When SrZnO₂ (R3̄m) is calculated with DFT (PBEsol), the energy of formation is -2.04 eV per atom.